First-principles data

Within r2SCAN meta-GGA, V4Pt2CN (space group P-3m1) is found to have an electrons per atom (filled shells, N 2p) of 4.1 and a band centre from the Fermi level (filled shells, N 2p) of -6.81 eV.
La2Zn2N3 (space group C2/m) was studied in r2SCAN meta-GGA, where its resistivity times mean free path along worst axis equals 135 ×10⁻¹⁶ Ω m².
Ag6Zn3In (space group P21/m) was studied in r2SCAN meta-GGA, where its electrons per atom (filled shells, In 5p) equals 2.7 and its band centre from the Fermi level (filled shells, In 5p) equals -3.45 eV.
The 237Np Mössbauer spectrum of Na3NpS4 (space group P2/c) was studied in r2SCAN meta-GGA, where its isomer shift against NpAl2 (Np) equals -21 mm/s.
Li2PtF6 (space group P42/mnm) was studied in r2SCAN meta-GGA, where its elastic constant (C11) equals 76.7 GPa, its elastic constant (C12) equals 57.5 GPa, its elastic constant (C13) equals 33.3 GPa, its elastic constant (C33) equals 111 GPa, its elastic constant (C44) equals 31.3 GPa and its elastic constant (C66) equals 46.7 GPa.
Bi6AtO12 (space group R-3) was studied in HSE06 hybrid DFT, where its calculated least direct gap equals 1.20 eV and its calculated band gap with spin-orbit coupling equals 0.91 eV.
RbKAs2O6 (space group C2/c) was studied in HSE06 hybrid DFT, where its calculated least direct gap equals 5.38 eV and its calculated band gap with spin-orbit coupling equals 5.31 eV.
Within r²SCAN+rVV10, C26H26BrN3O3 (space group P1) is found to have an electrons per atom (filled shells, N 2p) of 3.5, a band centre from the valence band top (filled shells, N 2p) of -3.68 eV, an electrons per atom (filled shells, Br 4p) of 5.0 and a band centre from the valence band top (filled shells, Br 4p) of -2.17 eV.